DFT results

Compound & Method & Remark & Result \\
\hline
cyclo[C(CHC)CCHCHCH]_ad + O_ad → cyclo[C(CHC)CCCHCH]_ad + OH_ad on the (0001) surface of Ru & harmonic transition-state theory on rev-vdW-DF2 & this method missed its lab check on barriers & log10 of the forward rate constant in s⁻¹ (200 °C, per site at unit coverages) -4.2; log10 of the forward rate constant in s⁻¹ (300 °C, per site at unit coverages) -1.2; log10 of the forward rate constant in s⁻¹ (400 °C, per site at unit coverages) 0.9; log10 of the backward rate constant in s⁻¹ (300 °C, per site at unit coverages) 5.5 \\
dissociation of adsorbed SiHOH into adsorbed SiOH and H on Mo(321) & harmonic transition-state theory on rev-vdW-DF2 & this method missed its lab check on barriers & log10 of the forward rate constant in s⁻¹ (200 °C) 13.0; log10 of the forward rate constant in s⁻¹ (300 °C) 13.1; log10 of the forward rate constant in s⁻¹ (400 °C) 13.1; log10 of the backward rate constant in s⁻¹ (300 °C, per site at unit coverages) 9.1 \\